First-principles data

Within r²SCAN+rVV10, the band of the Si-H stretch of SiH bonded to three Si (one mode per cell) at the reacting site after the step Si-H* + HfI4 → Si-HfI3* + HI on Si(100)-(2×1)-H phase with all dimers doubly occupied as H–Si–Si–H (1.2 nm² cell) (remark: not checked against measurements; this method's intensities are noisy on Si and Ge, and weak ones by twofold or more; the product may have lower forms) is found to have an infrared intensity (per cell, field normal to the surface) of 5.9 km/mol.

The band of the Hf-Cl stretch of Cl bonded to Hf (the higher in wavenumber of 2 such; one mode per cell) at the reacting site after the step O-HfCl3* + N2H4 → O-HfCl2(NHNH2)* + HCl (earlier: HfCl4 binds at O-H and loses Cl as HCl) on α-cristobalite SiO2(101) with 4.9 single silanols per nm² (1.6 nm² cell) was studied in rev-vdW-DF2 (remark: not checked against measurements; the product may have lower forms; less sure, as it couples to atoms that were held), where its infrared intensity (per cell, field normal to the surface) equals 16 km/mol.